Q: What does PW91 give for hexagonal close-packed rubidium (remark: doubtful: it includes the strain energy of another functional's geometry)?
A: The ΔE vs. BCC is 3.88 meV atom⁻¹.

Q: What does RPBE give for hcp potassium [P6_3/mmc] (remark: doubtful)?
A: The ΔE vs. BCC is 15.54 meV atom⁻¹.